First-principles data

Calculations on a neutral missing cobalt atom (V(Co)) in ScCoB4 (Pbam, #55) (Co-rich) with r2SCAN yield an E_f of 2.37 eV. With r2SCAN, we obtain for a neutral Ni vacancy in NiRhP (P4/nmm) (Ni-rich) an E_f of 0.61 eV. Calculations on a neutral O vacancy in FeSbO2F2 (C2/c) (O-rich) with r2SCAN+U yield an E_f of 3.66 eV. Calculations on a neutral missing calcium atom (V(Ca)) in CaAl2O4 (P63, #173) (site 2b at 1/3 2/3 0.57, Ca-rich) with r2SCAN yield an E_f of 10.31 eV. Calculations on a neutral missing potassium atom (V(K)) in KNO2 (Cm, #8) (K-rich) with r2SCAN yield an E_f of 4.46 eV. With r2SCAN, we obtain for a neutral missing oxygen atom (V(O)) in YAlO3 (Pnma, #62) (site 4c at 0.48 0.25 0.58, O-rich) an E_f of 7.08 eV. With r2SCAN, we obtain for a neutral missing gallium atom (V(Ga)) in SrGa2O4 (P21/c, #14) (site 4e at 0.35 0.14 0.57, Ga-rich) an E_f of 8.52 eV. Calculations on a neutral missing tellurium atom (V(Te)) in CuAlTe2 (I-42d, #122) (Te-rich) with r2SCAN+rVV10 yield an E_f of 3.23 eV. Calculations on a neutral missing barium atom (V(Ba)) in BaIn(BO3)F2 (P63/m, #176) (Ba-rich) with r2SCAN yield an E_f of 11.20 eV. With r2SCAN, we obtain for the neutral vacancy (V(Co)) in hcp Co (Co-rich) an E_f of 1.95 eV. Experimentally, Co (P63/mmc) has a vacancy formation energy of 1.34 eV (positron angular correlation). Calculations on a neutral missing bismuth atom (V(Bi)) in BiSiTe3 (P-31m, #162) (Bi-rich) with r2SCAN+rVV10 yield an E_f of 2.34 eV. With r2SCAN, we obtain for a neutral Ta vacancy in α-Ta5Si3 (I4/mcm) (site 4c at 0 0 0, Ta-rich) an E_f of 2.50 eV. With r2SCAN, we obtain for a neutral missing tellurium atom (V(Te)) in BaCuTe2O7 (Ama2, #40) (site 4b at 0.25 0.43 0.24, Te-rich) an E_f of 5.67 eV. Calculations on a neutral missing copper atom (V(Cu)) in wurtzite-stannite Cu2ZnGeS4 (Cu-rich) with r2SCAN yield an E_f of 0.53 eV. With r2SCAN, we obtain for a neutral missing scandium atom (V(Sc)) in Sc2Se3 (Fddd, #70) (site 16g at 0.12 0.12 0.04, Sc-rich) an E_f of 7.17 eV. Calculations on a neutral missing iron atom (V(Fe)) in FeCo7 (Fm-3m, #225) (Fe-rich) with r2SCAN yield an E_f of 2.07 eV. Calculations on a neutral missing magnesium atom (V(Mg)) in MgB9N (R-3m, #166) (Mg-rich) with r2SCAN yield an E_f of 3.00 eV. Calculations on a neutral missing zirconium atom (V(Zr)) in Ba2ZrS4 (P21/m, #11) (Zr-rich) with r2SCAN+rVV10 yield an E_f of 6.44 eV. With r2SCAN, we obtain for a neutral missing tin atom (V(Sn)) in IrSn2 (Fm-3m, #225) (Sn-rich) an E_f of 1.87 eV. Calculations on a neutral missing aluminum atom (V(Al)) in LuAG (Lu3Al5O12) (site 24d at 0.38 0 0.25, Al-rich) with r2SCAN yield an E_f of 12.33 eV. Calculations on a neutral Ba vacancy in Ba2BiInS5 (Cmc21) (site 4a at 0 0.11 0, Ba-rich) with r2SCAN+rVV10 yield an E_f of 7.29 eV. Calculations on a neutral missing oxygen atom (V(O)) in Ag2ZnSiO4 (I-4, #82) (O-rich) with r2SCAN yield an E_f of 3.80 eV. Calculations on a neutral missing carbon atom (V(C)) in ζ-Fe2N-type W2C (C-rich) with r2SCAN yield an E_f of 0.33 eV. Calculations on a neutral missing iron atom (V(Fe)) in K2FeP2O7 (P-421m, #113) (Fe-rich) with r2SCAN+U yield an E_f of 3.68 eV.